DFT results

compound; space group; theory; result
MoRu; Pm-3m; r2SCAN meta-GGA; "density 10.91 g/cm³; mean distance to the nearest neighbour 2.690 Å; lattice constant a 3.107 Å; mean distance from the Mo site to its 8 nearest neighbours 2.690 Å"
VRuCoPt; Pmmm; r2SCAN meta-GGA; "density 13.13 g/cm³; mean distance to the nearest neighbour 2.579 Å; mean distance from Pt to its 12 nearest neighbours 2.630 Å; mean distance from Co to its 12 nearest neighbours 2.630 Å"
rhombohedral RbIF6; R-3; r2SCAN meta-GGA; "density 4.015 g/cm³; mean distance to the nearest neighbour 2.119 Å; lattice constant a 7.731 Å; lattice constant c 7.822 Å; mean distance from the Rb site to its 12 nearest neighbours 3.055 Å"
rhombohedral WTe3Se8; R-3m; r2SCAN+rVV10; "density 6.101 g/cm³; mean distance to the nearest neighbour 2.645 Å; lattice constant a 7.890 Å; lattice constant c 18.15 Å; mean distance from Te to its 6 nearest neighbours 2.811 Å; mean distance from W to its 6 nearest neighbours 2.529 Å"
MgCu2SiS2TeSe; P1; r2SCAN meta-GGA; "density 4.353 g/cm³; mean distance to the nearest neighbour 2.295 Å; lattice constant a 5.645 Å; lattice constant b 5.661 Å; lattice constant c 6.617 Å; mean distance from Se to its 4 nearest neighbours 2.458 Å"
monoclinic ordered Mg0.75Cd0.25O; C2/m; r2SCAN meta-GGA; "density 5.015 g/cm³; mean distance to the nearest neighbour 2.112 Å; lattice constant a 10.22 Å; lattice constant b 3.062 Å; lattice constant c 5.358 Å; β of the conventional cell 100.1 °"
cubic WMoCoAl; F-43m; r2SCAN meta-GGA; "density 10.90 g/cm³; mean distance to the nearest neighbour 2.626 Å; lattice constant a 6.063 Å; mean distance from the Co site to its 8 nearest neighbours 2.626 Å"
ZrTaV10; C2/m; r2SCAN meta-GGA; "density 7.475 g/cm³; mean distance to the nearest neighbour 2.526 Å; lattice constant a 8.829 Å; lattice constant b 6.139 Å; lattice constant c 6.780 Å; β of the conventional cell 109.1 °"